compound	system	functional	unit-cell edge length a [Å]	average of the 4 shortest interatomic distances from the doping site [Å]	ΔV_atom/V_atom [%]
zincblende MgSe	I dopant on a Se site (ISe), dopant: I, 12.5%	r²SCAN	6.026	3.097	4.484